Computed values

Within r2SCAN-D4/SMD//B3LYP-D4 with no outer waters and a literature proton hydration energy, the aqueous equilibrium [Fe(NH3)3(H2O)3]³⁺ ⇌ [Fe(NH3)3(OH)(H2O)2]²⁺ + H⁺ (remark: the same calculation in ωB97M-V/SMD missed its lab check; the method's mean absolute error on like measurements is 4.0 log units) is found to have a pK_a at 25 °C of -5.4.

Within PBE0-D3(BJ)/SMD//B3LYP-D4 with no outer waters and a literature proton hydration energy, the aqueous equilibrium HCl ⇌ Cl⁻ + H⁺ (remark: the same calculation in ωB97M-V/SMD missed its lab check; the method's mean absolute error on like measurements is 3.8 log units) is found to have a pK_a at 25 °C of 0.7.

[W(OH)3(H2O)3]⁺(aq) = [W(OH)4(H2O)2](aq) + H⁺(aq) was studied in LC-ωPBE-D3(BJ)/SMD//B3LYP-D4 with no outer waters and a literature proton hydration energy (remark: the same calculation in ωB97M-V/SMD missed its lab check; the method's mean absolute error on like measurements is 4.1 log units), where its pK_a at 25 °C equals 4.7.

[In(C6H4O2)(H2O)4]⁺(aq) = [In(C6H4O2)(OH)(H2O)3](aq) + H⁺(aq) (ligand, in any protonation state: catecholate) was studied in LC-ωPBE-D3(BJ)/SMD//B3LYP-D4 with no outer waters and a literature proton hydration energy (remark: the same calculation in ωB97M-V/SMD missed its lab check; the method's mean absolute error on like measurements is 4.1 log units), where its pK_a at 25 °C equals 4.8.

[Ni(CH2N5)(H2O)5]⁺(aq) = [Ni(CH2N5)(OH)(H2O)4](aq) + H⁺(aq) (ligand, in any protonation state: 5-aminotetrazolate) was studied in r2SCAN-D4/SMD//B3LYP-D4 with no outer waters and a literature proton hydration energy (remark: the same calculation in ωB97M-V/SMD missed its lab check; the method's mean absolute error on like measurements is 4.0 log units), where its pK_a at 25 °C equals 11.1.

Within PBE0-D3(BJ)/SMD//B3LYP-D4 with 12 explicit outer waters, the aqueous equilibrium [Ga(C4H5O6)(H2O)5]²⁺ ⇌ [Ga(C4H4O6)(H2O)4]⁺ + H2O + H⁺ (ligand, in any protonation state: L-tartrate) (remark: the same calculation in ωB97M-V/SMD missed its lab check; the method's mean absolute error on like measurements is 2.2 log units) is found to have a pK_a at 25 °C of -1.2.

the protolytic equilibrium [SeO2(OH)2] ⇌ [SeO3(OH)]⁻ + H⁺ in aqueous medium was studied in ωB97M-V/SMD//B3LYP-D4 with 12 explicit outer waters plus a DLPNO-CCSD(T) correction found without them (remark: the same calculation in ωB97M-V/SMD missed its lab check; the method's mean absolute error on like measurements is 1.9 log units; a structure keeps a stray imaginary mode; a species often fell apart among outer waters), where its pK_a at 25 °C equals -2.8.

Within r2SCAN-D4/SMD//B3LYP-D4 with no outer waters and a literature proton hydration energy, the aqueous equilibrium [Ni(C6H5O7)(H2O)3]⁻ ⇌ [Ni(C6H5O7)(OH)(H2O)2]²⁻ + H⁺ (ligand, in any protonation state: citrate) (remark: the same calculation in ωB97M-V/SMD missed its lab check; the method's mean absolute error on like measurements is 4.0 log units) is found to have a pK_a at 25 °C of 14.9.

the protolytic equilibrium [MoO2(C2H4NO2)(OH)(H2O)] ⇌ [MoO3(C2H4NO2)(H2O)]⁻ + H⁺ in aqueous medium (ligand, in any protonation state: glycinate) was studied in DLPNO-CCSD(T)/CBS//B3LYP-D4 plus ωB97M-V/SMD solvation with no outer waters and a literature proton hydration energy (remark: the same calculation in ωB97M-V/SMD missed its lab check; the method's mean absolute error on like measurements is 4.4 log units), where its pK_a at 25 °C equals 4.1.

the solution equilibrium C2H4O3 ⇄ C2H3O3⁻ + H⁺ (solvent: water) (ligand, in any protonation state: glycolate) was studied in ωB97M-V/SMD//B3LYP-D4 with no outer waters and a literature proton hydration energy (remark: this method missed its lab check; the method's mean absolute error on like measurements is 3.0 log units), where its pK_a at 25 °C equals 3.5 and its ΔG° of reaction at 25 °C equals 20.1 kJ/mol.

the protolytic equilibrium [Cu(OH)(H2O)] ⇌ [Cu(OH)2]⁻ + H⁺ in aqueous medium was studied in DLPNO-CCSD(T)/CBS//B3LYP-D4 plus ωB97M-V/SMD solvation with no outer waters and a literature proton hydration energy (remark: the same calculation in ωB97M-V/SMD missed its lab check; the method's mean absolute error on like measurements is 4.4 log units), where its pK_a at 25 °C equals 10.4.

the acid dissociation [Y(HO2)(H2O)6]²⁺ ⇌ [Y(HO2)(OH)(H2O)5]⁺ + H⁺ in water (ligand, in any protonation state: peroxide) was studied in ωB97M-V/C-PCM//B3LYP-D4 with no outer waters and a literature proton hydration energy (remark: the same calculation in ωB97M-V/SMD missed its lab check), where its pK_a at 25 °C equals 4.2.

the aqueous equilibrium HCN ⇌ CN⁻ + H⁺ (ligand, in any protonation state: cyanide) was studied in ωB97M-V/SMD//B3LYP-D4 with no outer waters and a literature proton hydration energy (remark: this method missed its lab check; the method's mean absolute error on like measurements is 3.0 log units), where its pK_a at 25 °C equals 9.7 and its ΔG° of reaction at 25 °C equals 55.1 kJ/mol.

the aqueous equilibrium [Ta(C4H4O6)(OH)3(H2O)] ⇌ [Ta(C4H3O6)(OH)3]⁻ + H2O + H⁺ (ligand, in any protonation state: L-tartrate) was studied in ωB97M-V/SMD//B3LYP-D4 with no outer waters and a literature proton hydration energy (remark: this method missed its lab check; the method's mean absolute error on like measurements is 4.1 log units), where its pK_a at 25 °C equals -1.7 and its ΔG° of reaction at 25 °C equals -9.6 kJ/mol.

the acid dissociation [Al(C2H6O7P2)(H2O)5]⁺(aq) ⇌ [Al(C2H5O7P2)(H2O)4](aq) + H2O + H⁺(aq) (ligand, in any protonation state: 1-hydroxyethane-1,1-diphosphonate) was studied in PBE0-D3(BJ)/SMD//B3LYP-D4 with no outer waters and a literature proton hydration energy (remark: the same calculation in ωB97M-V/SMD missed its lab check; the method's mean absolute error on like measurements is 4.1 log units), where its pK_a at 25 °C equals -0.6.

[Hf(OH)2(H2O)6]²⁺ = [Hf(OH)3(H2O)4]⁺ + H2O + H⁺ (aqueous) was studied in DLPNO-CCSD(T)/CBS//B3LYP-D4 plus ωB97M-V/SMD solvation with no outer waters and a literature proton hydration energy (remark: the same calculation in ωB97M-V/SMD missed its lab check; the method's mean absolute error on like measurements is 4.4 log units), where its pK_a at 25 °C equals -1.1.

Within PBE0-D3(BJ)/SMD//B3LYP-D4 with 12 explicit outer waters, [Pb(NH3)(H2O)5]²⁺ = [Pb(NH3)(OH)(H2O)2]⁺ + 2 H2O + H⁺ (aqueous) (remark: the same calculation in ωB97M-V/SMD missed its lab check; the method's mean absolute error on like measurements is 2.2 log units) is found to have a pK_a at 25 °C of 5.2.

Within r2SCAN-D4/SMD//B3LYP-D4 with 12 explicit outer waters, the aqueous equilibrium [Cu(C2H4NO2)(H2O)] ⇌ [Cu(C2H4NO2)(OH)]⁻ + H⁺ (ligand, in any protonation state: glycinate) (remark: the same calculation in ωB97M-V/SMD missed its lab check; the method's mean absolute error on like measurements is 2.6 log units) is found to have a pK_a at 25 °C of 6.5.

the acid dissociation [Ru(OH)(H2O)5]²⁺ ⇌ [Ru(OH)2(H2O)4]⁺ + H⁺ in water was studied in r2SCAN-D4/SMD//B3LYP-D4 with 12 explicit outer waters (remark: the same calculation in ωB97M-V/SMD missed its lab check; the method's mean absolute error on like measurements is 2.6 log units), where its pK_a at 25 °C equals 1.6.

the acid dissociation [CuF(H2O)5]⁺(aq) ⇌ [CuF(OH)(H2O)3](aq) + H2O + H⁺(aq) was studied in ωB97M-V/SMD//B3LYP-D4 with no outer waters and a literature proton hydration energy (remark: this method missed its lab check; the method's mean absolute error on like measurements is 4.1 log units), where its pK_a at 25 °C equals 5.5 and its ΔG° of reaction at 25 °C equals 31.6 kJ/mol.

Within ωB97M-V/C-PCM//B3LYP-D4 with no outer waters and a literature proton hydration energy, the solution equilibrium C6H6O3 ⇄ C6H5O3⁻ + H⁺ (solvent: water) (ligand, in any protonation state: maltolate) (remark: the same calculation in ωB97M-V/SMD missed its lab check) is found to have a pK_a at 25 °C of 16.6.

the acid dissociation [ZnF2(H2O)4] ⇌ [ZnF2(OH)(H2O)]⁻ + H⁺ + 2 H2O in water was studied in r2SCAN-D4/SMD//B3LYP-D4 with no outer waters and a literature proton hydration energy (remark: the same calculation in ωB97M-V/SMD missed its lab check; the method's mean absolute error on like measurements is 4.0 log units), where its pK_a at 25 °C equals 8.7.

the aqueous equilibrium [Ru(NH3)4(H2O)2]²⁺ ⇌ [Ru(NH3)4(OH)(H2O)]⁺ + H⁺ was studied in r2SCAN-D4/SMD//B3LYP-D4 with no outer waters and a literature proton hydration energy (remark: the same calculation in ωB97M-V/SMD missed its lab check; the method's mean absolute error on like measurements is 4.0 log units), where its pK_a at 25 °C equals 13.7.

the protolytic equilibrium [Sb(C2H3O2)(OH)2(H2O)] ⇌ [Sb(C2H3O2)(OH)3]⁻ + H⁺ in aqueous medium (ligand, in any protonation state: acetate) was studied in ωB97M-V/SMD//B3LYP-D4 with 12 explicit outer waters (remark: this method missed its lab check; the method's mean absolute error on like measurements is 1.6 log units), where its pK_a at 25 °C equals 5.8 and its ΔG° of reaction at 25 °C equals 32.9 kJ/mol.